DFT results

Within r²SCAN+rVV10, AgSbSe3 [C2/m] is found to have a modulus of elasticity in shear of 10 GPa and an E of 27 GPa.

Within DFT (r2SCAN), Ce3Th4O14 [C2/m] is found to have a modulus of elasticity in shear of 85 GPa and an E of 222 GPa.